DFT results

optB88-vdW//r²SCAN+rVV10 run on amorphous SiO₂ with 4.1 OH per 100 Å² of surface, reaction [C4H12NSi]* + Mo(C6H6)2 → [C4H12NSi]Mo(C6H6)* + C6H6 at a full inhibitor layer of bis(dimethylamino)dimethylsilane (bound by SiMe2(NMe2)2 + H* → SiC4H12N* + C2H7N; 2.1 per nm²), less one molecule per cell,, 1.45 nm² supercell (remark: not checked against measurements; a structure isn't fully relaxed; one patch of a glass that a learned potential made; the reference layer relaxed to a lower form; the slab has a lower form) finished: reaction energy (from the separated reactants to the adsorbed products) = 1.10 eV, reaction energy (from the separated reactants to the separated products) = 1.75 eV
harmonic transition-state theory on rev-vdW-DF2 run on *CH₃CH(CH₃)NCCH₂ → *CH₃C(CH₃)NCCH₂ + *H on CoSi₂(111) (Si-terminated) (remark: this method missed its lab check on barriers) finished: log10 of the forward rate constant in s⁻¹ (200 °C) = 2.0, log10 of the forward rate constant in s⁻¹ (300 °C) = 3.9, log10 of the forward rate constant in s⁻¹ (400 °C) = 5.3, log10 of the backward rate constant in s⁻¹ (300 °C, per site at unit coverages) = 7.1, log10 of the reaction probability per collision from the gas (300 °C) = 0.0
HSE06 ΔSCF on r²SCAN+rVV10 geometries run on dimerized Si(100) (2×1) fully covered by OH/H pairs, one per dimer, with the OH groups in line along one side of the row, C atom (in a molecule with no bond to the surface; bonded to 3 H and N; one of 2 alike) of intact adsorbed SiMe3(NMe2), 0.85 nm⁻² coverage (remark: its lab check passed, but had no case like this) finished: core-level C 1s binding energy (from the vacuum level of the adsorbate-free surface, calibrated to one measured line) = 290.39 eV
harmonic transition-state theory on rev-vdW-DF2 run on the reaction AlCl2* → AlCl* + Cl* on Ir(111) (remark: this method missed its lab check on barriers) finished: log10 of the forward rate constant in s⁻¹ (200 °C) = 9.0, log10 of the forward rate constant in s⁻¹ (300 °C) = 9.7, log10 of the forward rate constant in s⁻¹ (400 °C) = 10.2, log10 of the backward rate constant in s⁻¹ (300 °C, per site at unit coverages) = 10.1
LAK on r²SCAN geometries run on amorphous 10:1:1 indium-gallium-zinc oxide, 6 Zn atoms, non-defective cell, melt-quench realization 2 (remark: such values missed their lab check; a learned potential made the glass) finished: mean size of the quadrupole coupling C_Q of ⁶⁷Zn (over all) = 24.0 MHz, mean size of the quadrupole coupling C_Q of ⁶⁷Zn (over the 4 bonded to 4 O) = 24.1 MHz
B2GP-PLYP-D3(BJ)//ωB97X-D3(BJ) run on F-atom loss on electron ionization of gaseous ZnFBr (products: ZnBr⁺ + F + 2 e⁻) (remark: not checked against measurements) finished: thermochemical threshold energy at 0 K = 13.76 eV
r²SCAN with HSE06 band edges + a polaron self-interaction correction run on HfZrO₄ (P2₁), In incorporated on the Zr sublattice, atomically ordered alloy (remark: a charge may not be stable; such peaks were too low in GaN; this method missed its lab check on levels) finished: emission peak if radiative (electron capture at charge 0) = 3.80 eV
rev-vdW-DF2 run on dissociation of adsorbed SiH₄ into adsorbed SiH₃ and H on F-covered, Si-terminated tetragonal MoSi₂(112) (14.5 F nm⁻²), surface cell area 1.24 nm² (remark: this method missed its lab check on clean surfaces' barriers; the surface itself rearranges; the layer has a lower arrangement that the search missed; the barrier may be too high, as the path starts above the reactants' lowest state; the saddle has no imaginary mode on a rigid slab; the layer rearranges into a higher form than its reference, and a lower one may exist; may include a further rebuilding of the surface) finished: activation barrier from the adsorbed reactant = 1.18 eV